According to r2SCAN on r2SCAN+rVV10 geometries, the reaction Ge-Ge + H2O → Ge-OH + H-Ge of one molecule with one Ge-Ge bond in GeSe with an amorphous structure (at one 2.65 Å bond picked for a low transition state, with the attacked Ge bonded to 2 Se and 2 Ge, and the leaving Ge to 2 Se and 2 Ge at angles of 99°, 108° and 140° to the bond) (remark: not checked against measurements; a learned potential made the glass) has a reactant complex energy with respect to the isolated molecule and the empty glass of 0.25 eV.